Computed values

BeZn2Hg2Te5 in Pm by r²SCAN → E_f -0.35 eV atom⁻¹
PdCuZnAl in F-43m by rev-vdW-DF2 (remark: doubtful: it includes the strain energy of another functional's geometry) → E_f -0.44 eV atom⁻¹